{"formula": "amorphous SiO2 with 4.1 OH/nm²", "case": "reaction O-[C8H11O2Si]* + Hf(NMe2)4 → O-Hf(NMe2)3* + [C8H11O2Si]NMe2 (Hf(NMe2)4 = tetrakis(dimethylamido)hafnium) at a full inhibitor layer of trimethoxy(phenyl)silane (bound by SiPh(OMe)3 + H* → SiC8H11O2* + CH4O; 2.1 per nm²), 1.45 nm² surface unit cell, gas-phase pressure of 10 Pa", "xc": "transition-state theory on r2SCAN+rVV10", "remark": "not checked against measurements; one patch of a glass that a learned potential made; the slab has a lower form; with estimated vibrations", "log10 of net reaction events per site per second at 150 °C, disregarding competing reactions": -13.9, "log10 of net reaction events per site per second at 250 °C, disregarding competing reactions": -12.6, "log10 of net reaction events per site per second at 350 °C, disregarding competing reactions": -11.7}